Calculated properties

Within RPBE, chlorine impurity at the CSL Σ5 (310)[001] symmetric tilt boundary in fcc iridium (one solute atom per 0.94 nm²) (remark: the same calculation in r2SCAN missed its lab check) is found to have a minimum segregation energy over all sites, relative to a substitutional site in bulk Ir (negative if bound) of -2.13 eV.